Calculated properties

O8TeWZr in C2 by r2SCAN meta-GGA -> calculated energy band gap 3.26 eV
GeH2O6Te (001) in P1 by r2SCAN+rVV10 -> surface energy σ 0.39 J m-2
As2Eu4O in I4/mmm by r2SCAN+rVV10 -> B0 59 GPa
Ca3Mn5O18Sr3Ti in P3, ion: H, by: interstitial, directions: 3 by a learned potential (on structures that it relaxed and DFT didn't) -> ML-potential 3D percolation barrier for interstitial H migration 0.63 eV
Re4Ta2TiW3 in R-3m by r2SCAN meta-GGA -> G 153 GPa, elastic modulus 392 GPa
Ga3InS5 in P1 by r2SCAN+rVV10 -> volume per atom 23.3 Å³/atom
Be9Pd2Zn in P-4m2 by r2SCAN meta-GGA -> density 5.34 g/cc, decomposition energy ΔEd (compound minus competing phases) 3 meV/atom, cohesive energy 3.97 eV/atom, density of states at the Fermi level 0.16 per eV per atom
Cs2SnTe4Zr (210) in Pbcm by r2SCAN+rVV10 (remark: perhaps lowered by a distortion) -> surface energy σ 0.35 J m-2